| compound | case | functional | remark | ⟨ε_∞⟩ |
|---|---|---|---|---|
| tetragonal (P42/nmc) Hf₀.₂₅Zr₀.₇₅O₂:Mg with Mg at a cation-site fraction of 3.12% and compensating V_O at an O-site fraction of 1.56% | no applied stress, one SQS realization with cell contents Zr₂₄Hf₇MgO₆₃ | DFT-PBEsol | not checked against measurements | 5.41 |
| P21/c Hf₀.₅Zr₀.₅O₂ with 9.38% of the cations replaced by Sc and 9.38% by V | no applied stress, one SQS realization with cell contents Hf₁₃Zr₁₃Sc₃V₃O₆₄ | r2SCAN+rVV10 | not checked against measurements | 5.03 |
| lanthanum and phosphorus co-doped tetragonal-phase HfO₂ (P42/nmc), at 3.12% and 3.12% of cation sites, respectively | no applied stress, one SQS realization with cell contents Hf₃₀LaPO₆₄ | DFT-r2SCAN | not checked against measurements; the tetragonal cell is distorted, and is tetragonal only on average | 4.64 |
| tetragonal (P42/nmc) ZrO2 with Pr on 12.5% of the cation sites and compensating vacancies on 3.12% of the O sites | stress-free, one quasi-random Zr28Pr4O62 cell | DFT (LDA) | not checked against measurements | 5.45 |
| Y,H-codoped monoclinic Hf₀.₅Zr₀.₅O₂ (P21/c) with Y on 6.25% of cation sites and H on 3.12% of anion sites | no applied stress, one SQS realization with cell contents Hf₁₅Zr₁₅Y₂O₆₂H₂ | r2SCAN+rVV10 | not checked against measurements | 4.68 |
| P21/c HfO₂ with 6.25% of the cations replaced by Ca and 12.5% by Ta | no applied stress, one SQS realization with cell contents Hf₂₆Ta₄Ca₂O₆₄ | DFT-r2SCAN | not checked against measurements | 4.61 |
| La,Cl-codoped polar orthorhombic Hf₀.₅Zr₀.₅O₂ (Pca2₁) with La on 6.25% of cation sites and Cl on 3.12% of anion sites | no applied stress, one SQS realization with cell contents Hf₁₅Zr₁₅La₂O₆₂Cl₂ | DFT-r2SCAN | not checked against measurements | 4.90 |
| ZrO₂ (polar orthorhombic, No. 29) doped with Ba and Nb on 6.25% and 12.5% of the cation sites respectively | no applied stress, one SQS realization with cell contents Zr₂₆Nb₄Ba₂O₆₄ | DFT-HSE06 | not checked against measurements | 4.79 |
| monoclinic (P21/c) Hf0.5Zr0.5O2 with Al on 9.38% of the cation sites and V on 9.38% of the cation sites | stress-free, one quasi-random Hf13Zr13Al3V3O64 cell | DFT-PBEsol | not checked against measurements | 5.33 |
| Hf₀.₅Zr₀.₅O₂ (polar orthorhombic, No. 29) doped with Y and P on 6.25% and 6.25% of the cation sites respectively | no applied stress, one SQS realization with cell contents Hf₁₄Zr₁₄Y₂P₂O₆₄ | DFT (LDA) | not checked against measurements | 5.11 |
| HfO₂ (polar orthorhombic, No. 29) doped with Mg and Mo on 6.25% and 6.25% of the cation sites respectively | no applied stress, one SQS realization with cell contents Hf₂₈Mg₂Mo₂O₆₄ | DFT-r2SCAN | not checked against measurements | 4.89 |
| aluminum and phosphorus co-doped tetragonal-phase Hf₀.₅Zr₀.₅O₂ (P42/nmc), at 3.12% and 3.12% of cation sites, respectively | no applied stress, one SQS realization with cell contents Hf₁₅Zr₁₅AlPO₆₄ | DFT (LDA) | not checked against measurements; the cell is held, and may deform if free | 5.27 |